DFT results

According to r²SCAN, Ca$_{2}$CO$_{4}$ (space group Pnma) has a formation energy per atom of -2.5 eV per atom.